Computed values

fcc Cu Σ9 (221)[1-10] symmetrical tilt grain boundary with Pb impurity, one solute atom per 0.77 nm² / DFT-r2SCAN (remark: this method missed its lab check) / min E_seg vs. substitutional solute in bulk Cu (E_seg < 0: segregation favored) -0.54 eV